Computed values

HSE06 run on tetragonal MgLi2SiS4 (space group I-4) finished: lattice parameter along the a axis = 5.585 Å, c-axis lattice parameter = 10.37 Å, mass density = 1.998 g/cm3, average nearest-neighbor distance = 2.249 Å, distance from silicon to the closest atom in its first coordination shell = 2.128 Å, longest center-to-vertex distance in the Si coordination polyhedron = 2.128 Å
SevenNet-l3i5 (machine-learned potential) run on hexagonal HgNiCe (space group P-62m) finished: volume per atom = 20.8 Å³/atom